Computed values

Within r2SCAN, Mg3Sb2 [P-3m1] is found to have a theoretical Eg (direct) of 1.743 eV.